DFT results

Cu2In in Fd-3m, Cd(In) center, 1 out of 8 by DFT-PBEsol (remark: doubtful) -> density of electronic states g(E) within roughly 0.4 eV on either side of the Fermi level 0.331 states/eV per atom
L12 Pt3In in Pm-3m, Ti substituting for In, 1 in 8 by DFT-HSE06 -> density of electronic states g(E) within roughly 0.4 eV on either side of the Fermi level 0.522 states/eV per atom
potassium tetrachloridoferrate(III) in P2_1/c by MACE-MPA-0 (machine-learned potential) -> isotropic shear modulus μ (Hill approximation) 3.95 GPa, polycrystalline Young's modulus (Hill) 10.46 GPa, polycrystalline Poisson's ratio ν (Hill average) 0.325, longitudinal sound speed in the polycrystalline material 2.706 km/s, polycrystalline shear wave velocity 1.378 km/s, θD from elastic constants 145.5 K
Hf4C2AsSe in P-6m2, (11-20) surface, 8.5 Å thick layer by r²SCAN+SOC -> density of electronic states g(E) within roughly 0.2 eV on either side of the Fermi level 0.434 states/eV per atom
Ba2PdO2F2 in I4/mmm, Rb(Ba) center, 1 out of 10 by DFT-r2SCAN -> substitutional energy 3.98 eV
SrCoRuGe2 in I-4m2, (100) surface, 8.2 Å thick layer by TM -> E_vac − E_VBM 4.09 eV
ZrIn2, (001) film, about 14 Å thick, with Al for the outermost In by HISS -> workfunction 3.97 eV
La2CoPt3Ge4 in C222, Au substituting for Pt (4-fold site), 1 in 9 by DFT-HSE06 (remark: doubtful: it includes the strain energy of another functional's geometry) -> substitutional energy 0.96 eV